Calculated properties

At the r2SCAN level, CaNi3PdB [P6/mmm] shows a field gradient Vzz (Ni) of -3.07 ×10²¹ V/m², a field gradient's asymmetry (Ni) of 0.32, a quadrupole coupling size (Ni) of 12.0 MHz, a highest NQR line (Ni) of 6.12 MHz, a field gradient Vzz (Pd) of -5.35 ×10²¹ V/m² and a field gradient's asymmetry (Pd) of 0.00. According to r2SCAN, Hg<sub>2</sub>GeO<sub>4</sub> [Fddd] has an elastic constant (C11) of 106 GPa, an elastic constant (C12) of 36.8 GPa, an elastic constant (C13) of 130 GPa, an elastic constant (C22) of 43.9 GPa, an elastic constant (C23) of 43.4 GPa and an elastic constant (C33) of 282 GPa. According to r2SCAN, Zn<sub>8</sub>Pt<sub>2</sub>Co [Immm] has an electrons per atom (filled shells, Co 3d) of 8.1, a band centre from the Fermi level (filled shells, Co 3d) of -2.11 eV, an electrons per atom (filled shells, Pt 5d) of 9.4, a band centre from the Fermi level (filled shells, Pt 5d) of -3.65 eV, an electrons per atom (filled shells, Zn 3d) of 10 and a band centre from the Fermi level (filled shells, Zn 3d) of -7.61 eV. According to r2SCAN+rVV10, NaAg2SnF8 [P2/m] has a computed band gap of 0.55 eV.